Computed values

Task: estimate the r²SCAN result for the (0001) surface of CaHg2 (space group P6/mmm) (ending in half a plane of Hg over Ca).
Answer: surface energy 0.7 J/m2

Task: estimate the r²SCAN result for a (011)-oriented Zr6Zn5Ga surface (space group Immm, orthorhombic) (outermost layer a half layer of Zn, subsurface Zr, Zn, Zr, Zn, Zr and Ga).
Answer: surface energy 1.9 J/m2

Q: What does r²SCAN give for a (110)-oriented Zr6AuBi surface (space group Pm-3, cubic) (outermost layer a half layer of AuBi, subsurface 2 Zr)?
A: The surface energy is 1.7 J/m2.

Task: estimate the r²SCAN result for the (101) surface of Ca5Ag2Ga (space group I4/mcm) (ending in half a plane of Ca over Ca and Ag).
Answer: surface energy 0.7 J/m2

Q: What does r²SCAN give for a (010)-oriented CuInS2 surface (space group Pna21, orthorhombic) (outermost layer S, subsurface CuIn)?
A: The surface energy is 0.5 J/m2.

Q: What does r²SCAN+rVV10 give for a (010)-oriented ordered Hg0.5Cd0.5Te surface (space group Cm, monoclinic) (outermost layer HgCdTe2, subsurface HgCdTe2)?
A: The surface energy is 0.3 J/m2.

Experimentally, Bi (phase not stated) has a mean surface energy of 0.5 J/m² (513 K).
Task: estimate the r²SCAN+rVV10 result for a (100)-oriented Bi surface (space group C2/m, monoclinic) (outermost layer Bi, subsurface Bi).
Answer: surface energy 0.5 J/m2

Q: What does r²SCAN give for the (0001) surface of SrIrTeO6 (space group P312) (ending in half a plane of Sr over 3 O)?
A: The surface energy is 0.9 J/m2.

Task: estimate the r²SCAN result for a (100)-oriented HfTaN surface (space group P4/nmm, tetragonal) (outermost layer HfTaN, subsurface HfTaN).
Answer: surface energy 2.6 J/m2

Task: estimate the r²SCAN result for a (100)-oriented LaGaTiO5 surface (space group C2/c, monoclinic) (outermost layer O, subsurface O and LaGaTiO).
Answer: surface energy 0.7 J/m2

Task: estimate the r²SCAN result for the (10-11) surface of Y10Ga3Sb3 (space group P-62m) (ending in half a plane of YGa over YSb).
Answer: surface energy 1.1 J/m2

Task: estimate the r²SCAN result for a (110)-oriented TiFeCoGa surface (space group F-43m, cubic) (outermost layer TiFeCoGa, subsurface TiFeCoGa).
Answer: surface energy 2.7 J/m2